Calculated properties

Calculations on an Al monovacancy paired with a Mg atom occupying an Al lattice site ($\mathrm{V_{Al}}$–$\mathrm{Mg_{Al}}$) in w-AlN (charge -1, spin 3/2, about Cs symmetry) with HSE06 hybrid DFT yield a net spin on all the Al atoms of 0.02 electrons, a net spin on all the Mg atoms of 0.00 electrons and a net spin on all the N atoms of 2.98 electrons. With r2SCAN on HSE06 geometries, we obtain for interstitial Co ($\mathrm{Co_{i}}$) in corundum (Al$_{2}$O$_{3}$) (charge 0, spin 1/2, about C1 symmetry) (remark: this charge is never the stable one) a net spin on all the Al atoms of -0.11 electrons, a net spin on all the Co atoms of 1.09 electrons and a net spin on all the O atoms of 0.02 electrons.